{"compound": "Sc3AlBr3", "space_group": "Pm-3m", "method": "DFT (PBEsol)", "formation energy from the elements [eV/atom]": -1.0}
{"compound": "Au2HfIn", "space_group": "Fm-3m", "method": "r2SCAN meta-GGA", "formation energy from the elements [eV/atom]": -0.4}
{"compound": "CaAuIn2", "space_group": "Cmcm", "method": "r2SCAN meta-GGA", "formation energy from the elements [eV/atom]": -0.6}
{"compound": "ReAl4", "space_group": "Im-3m", "method": "r2SCAN meta-GGA", "formation energy from the elements [eV/atom]": -0.1}
{"compound": "hafnium monohydride", "space_group": "P-3m1", "method": "DFT (PBEsol)", "formation energy from the elements [eV/atom]": -0.4}
{"compound": "Li3HS", "space_group": "P4/mbm", "method": "r²SCAN+rVV10", "formation energy from the elements [eV/atom]": -1.0}
{"compound": "HfCu2Zn", "space_group": "Fm-3m", "method": "r2SCAN meta-GGA", "formation energy from the elements [eV/atom]": -0.2}
{"compound": "HfTi2Ga4", "space_group": "I4/mmm", "method": "r2SCAN meta-GGA", "formation energy from the elements [eV/atom]": -0.5}
{"compound": "LiMnP", "space_group": "R-3m", "method": "r2SCAN meta-GGA", "formation energy from the elements [eV/atom]": -0.7}
{"compound": "MgZn", "space_group": "Pm-3m", "method": "r2SCAN meta-GGA", "formation energy from the elements [eV/atom]": -0.1, "measured": "MgZn (phase not stated): formation enthalpy -17.6 kJ/mol, or -0.0912 eV/atom"}
{"compound": "sulvanite Cu3NbSe4", "space_group": "P-43m", "method": "HSE06 hybrid DFT", "formation energy from the elements [eV/atom]": -0.7}
{"compound": "KSrP", "space_group": "P-62m", "method": "r²SCAN+rVV10", "formation energy from the elements [eV/atom]": -0.8}